Ta at the coincidence interface of Mo(110) with Ta-terminated WC-type TaN(0001), one solute atom per 1.05 nm², matched at 15:14 surface cells, rotated by 0.4°, TaN strained by 1.4% and -0.7% | RPBE (remark: the same calculation in r2SCAN missed its lab check; an idealized interface, with no sites tried inside the TaN) | Rice-Wang change in the work of separation per solute atom (negative if embrittling) (solute on the TaN fracture surface): 1.67 eV
W_Rh at the Σ5 (310)[001] STGB of CsCl-type RhAl, solute coverage of one atom per 0.84 nm² | r2SCAN meta-GGA (remark: not checked against measurements) | Rice-Wang change in the work of separation per solute atom (negative if embrittling) (solute at its most stable site on either fracture surface): 0.85 eV | change in the work of separation per area (solute at its most stable site on either fracture surface): 0.16 J/m² | free-surface segregation energy from a substitutional site in bulk RhAl (negative if bound) (solute at its most stable site on either fracture surface): -0.03 eV
B at the Cu/TiN coincidence phase boundary with (111) planes facing each other and N-terminated TiN, Γ = 1/0.66 atoms/nm², 4:3 interface supercell, twisted by 30°, TiN lattice strained -2.4% and -2.4% | RPBE (remark: the same calculation in r2SCAN missed its lab check; an idealized interface, with no sites tried inside the TiN) | Rice-Wang change in the work of separation per solute atom (negative if embrittling) (solute on the Cu fracture surface): 1.26 eV
B interstitial at the coincidence-lattice interface between tetragonal MoSi2(110) and Si-terminated 3C-SiC(111), Γ = 1/0.71 atoms/nm², 4:9 interface supercell, twisted by 0.1°, SiC lattice strained -2% and -2.3% | r2SCAN meta-GGA (remark: this method missed its lab check; an idealized interface, with no sites tried inside the SiC; a lower, rearranged form isn't counted; includes a transfer of charge that parted faces wouldn't have) | Rice-Wang change in the work of separation per solute atom (negative if embrittling) (solute on the SiC fracture surface): -1.30 eV | change in the work of separation per area (solute on the SiC fracture surface): -0.29 J/m²
interstitial O at the (101) twin boundary in C54 TiSi2, one solute atom per 0.80 nm², with a the shortest axis and c the longest | RPBE (remark: not checked against measurements) | Rice-Wang change in the work of separation per solute atom (negative if embrittling) (solute at its most stable site on either fracture surface): -2.87 eV
N solute at the Σ7(321)[-111] STGB of fcc Ir, solute coverage of one atom per 0.83 nm² | RPBE (remark: only its sign in r2SCAN was checked against measurements) | Rice-Wang change in the work of separation per solute atom (negative if embrittling) (solute left where the cleavage finds it): -2.21 eV
Mg at the Σ17 (530)[001] symmetrical tilt grain boundary in body-centred cubic Mo, solute coverage of one atom per 0.87 nm² | GGA-PBEsol (remark: only its sign in r2SCAN was checked against measurements) | Rice-Wang change in the work of separation per solute atom (negative if embrittling) (solute at its most stable site on either fracture surface): -1.96 eV
Cl at the Mo/SiO2 coincidence phase boundary, (110) plane of Mo against the O-terminated (0001) plane of α-quartz SiO2, Γ = 1/1.19 atoms/nm², 17:6 interface supercell, twisted by 4.7°, SiO2 lattice strained -0.9% and -4.3% | RPBE (remark: the same calculation in r2SCAN missed its lab check; an idealized interface, with no sites tried inside the SiO2; the partner has distorted; the conductor would break within itself first; the fracture surfaces are metastable; the bare oxygen-rich face may have a lower form) | Rice-Wang change in the work of separation per solute atom (negative if embrittling) (solute on the Mo fracture surface): -2.45 eV
Si substituting for Al at the Σ3 (112)[1-10] symmetric tilt grain boundary in NiAl with the CsCl structure, solute coverage of one atom per 0.80 nm² | GGA-PBEsol (remark: not checked against measurements) | Rice-Wang change in the work of separation per solute atom (negative if embrittling) (solute at its most stable site on either fracture surface): -0.25 eV
Si at the Rh/TaN coincidence phase boundary, (111) plane of Rh against the N-terminated (0001) plane of WC-type TaN, Γ = 1/1.00 atoms/nm², 16:13 interface supercell, twisted by 13.9°, TaN lattice strained 1.5% and 1.5% | r2SCAN meta-GGA (remark: this method missed its lab check; an idealized interface, with no sites tried inside the TaN; the host has moments that may be an artifact; the fracture surfaces are metastable) | Rice-Wang change in the work of separation per solute atom (negative if embrittling) (solute on the Rh fracture surface): -0.32 eV | change in the work of separation per area (solute on the Rh fracture surface): -0.05 J/m²
Ti at the Σ13 (510)[001] STGB in fcc Cu, solute coverage of one atom per 0.98 nm² | RPBE (remark: only its sign in r2SCAN was checked against measurements) | Rice-Wang change in the work of separation per solute atom (negative if embrittling) (solute left where the cleavage finds it): 1.11 eV
Si segregant at the coincidence interface between Mo(110) and β-Si3N4(0001), Γ = 1/1.05 atoms/nm², 15:2 interface supercell, twisted by 19.5°, Si3N4 lattice strained 3.6% and 1.5% | GGA-PBEsol (remark: the same calculation in r2SCAN missed its lab check; an idealized interface, with no sites tried inside the Si3N4; the fracture surfaces are metastable) | Rice-Wang change in the work of separation per solute atom (negative if embrittling) (solute on the Mo fracture surface): -0.59 eV
Zn solute atom at a CSL interface of Cu(111) and Ru(0001), solute coverage 1 atom per 0.72 nm², 13:12 coincidence cell, 16.1° rotation, Ru strained -2.7% and -2.7% | RPBE (remark: the same calculation in r2SCAN missed its lab check; an idealized interface, with no sites tried inside the Ru; the conductor would break within itself first) | Rice-Wang change in the work of separation per solute atom (negative if embrittling) (solute on the Ru fracture surface): 0.06 eV
Cl at the Mo(110)/TiN(001) coincidence interface, Γ = 1/0.84 atoms/nm², 12:10 interface supercell, twisted by 26.2°, TiN lattice strained -1.9% and -4.1% | GGA-PBEsol (remark: the same calculation in r2SCAN missed its lab check; an idealized interface, with no sites tried inside the TiN; the fracture surfaces are metastable) | Rice-Wang change in the work of separation per solute atom (negative if embrittling) (solute on the Mo fracture surface): -3.59 eV
W atom at the [1-210]-axis symmetric tilt grain boundary on the (10-11) plane of hcp Ru, solute coverage of one atom per 0.66 nm² | GGA-PBEsol (remark: only its sign in r2SCAN was checked against measurements) | Rice-Wang change in the work of separation per solute atom (negative if embrittling) (solute at its most stable site on either fracture surface): -0.05 eV
S substituting for Sc at the coincidence interface of Al3Sc(111) with N-terminated TiN(111), one solute atom per 0.87 nm², matched at 1:4 surface cells, rotated by 0°, TiN strained by -3.4% and -3.4% | GGA-PBEsol (remark: the same calculation in r2SCAN missed its lab check; an idealized interface, with no sites tried inside the TiN; the conductor would break within itself first) | Rice-Wang change in the work of separation per solute atom (negative if embrittling) (solute on the Al3Sc fracture surface): -0.79 eV
interstitial nitrogen at the Σ = 5 (210)[001] symmetrical tilt grain boundary in fluorite-type NiSi2, solute coverage of one atom per 1.30 nm² | RPBE (remark: not checked against measurements; the cut leaves faces that lie above the crystal's plain ones) | Rice-Wang change in the work of separation per solute atom (negative if embrittling) (solute at its most stable site on either fracture surface): -0.29 eV
interstitial N at the coincidence interface of tetragonal MoSi2(110) with Ti(0001), solute coverage 1 atom per 0.71 nm², 4:9 coincidence cell, 0.1° rotation, Ti strained 2.8% and 2.5% | RPBE (remark: the same calculation in r2SCAN missed its lab check; an idealized interface, with no sites tried inside the Ti; the conductor would break within itself first) | Rice-Wang change in the work of separation per solute atom (negative if embrittling) (solute on the Ti fracture surface): -0.75 eV
P substituting for Sc at the coincidence interface of Al3Sc(111) with N-terminated WC-type TaN(0001), one solute atom per 0.87 nm², matched at 1:4 surface cells, rotated by 0°, TaN strained by -1.6% and -1.6% | r2SCAN meta-GGA (remark: this method missed its lab check; an idealized interface, with no sites tried inside the TaN; the conductor would break within itself first; the fracture surfaces are metastable) | Rice-Wang change in the work of separation per solute atom (negative if embrittling) (solute on the Al3Sc fracture surface): -0.44 eV | change in the work of separation per area (solute on the Al3Sc fracture surface): -0.08 J/m²
Co at the Σ5 symmetric tilt grain boundary on the (310) plane with [001] tilt axis in fcc Rh, solute coverage of one atom per 0.91 nm² | r2SCAN meta-GGA (remark: only its sign was checked against measurements) | Rice-Wang change in the work of separation per solute atom (negative if embrittling) (solute at its most stable site on either fracture surface): -0.27 eV | change in the work of separation per area (solute at its most stable site on either fracture surface): -0.05 J/m²
F at the Ir/TiN coincidence phase boundary with (111) planes facing each other and N-terminated TiN, Γ = 1/1.02 atoms/nm², 16:13 interface supercell, twisted by 13.9°, TiN lattice strained 0.8% and 0.8% | GGA-PBEsol (remark: the same calculation in r2SCAN missed its lab check; an idealized interface, with no sites tried inside the TiN) | Rice-Wang change in the work of separation per solute atom (negative if embrittling) (solute on the Ir fracture surface): -1.26 eV
substitutional P on the Al sublattice at the Σ9 (221)/[1-10] STGB in CsCl-type RuAl, solute coverage of one atom per 0.80 nm² | r2SCAN meta-GGA (remark: not checked against measurements) | Rice-Wang change in the work of separation per solute atom (negative if embrittling) (solute at its most stable site on either fracture surface): -0.31 eV | change in the work of separation per area (solute at its most stable site on either fracture surface): -0.06 J/m² | free-surface segregation energy from a substitutional site in bulk RuAl (negative if bound) (solute at its most stable site on either fracture surface): -0.94 eV
O segregant at the Al-terminated Cu(111)/α-Al2O3(0001) coincidence interface, Γ = 1/0.72 atoms/nm², 13:4 interface supercell, twisted by 13.9°, Al2O3 lattice strained -4.2% and -4.2% | r2SCAN meta-GGA (remark: this method missed its lab check; an idealized interface, with no sites tried inside the Al2O3; the cell's two interfaces act on each other across the thin layer; the fracture surfaces are metastable) | Rice-Wang change in the work of separation per solute atom (negative if embrittling) (solute on the Cu fracture surface): 0.29 eV | change in the work of separation per area (solute on the Cu fracture surface): 0.06 J/m²
Si at the coincidence interface of Ru(0001) with β-Si3N4(0001), one solute atom per 1.58 nm², matched at 25:3 surface cells, rotated by 30°, Si3N4 strained by 2.6% and 2.6% | RPBE (remark: the same calculation in r2SCAN missed its lab check; an idealized interface, with no sites tried inside the Si3N4; includes a transfer of charge that parted faces wouldn't have) | Rice-Wang change in the work of separation per solute atom (negative if embrittling) (solute on the Si3N4 fracture surface): 1.54 eV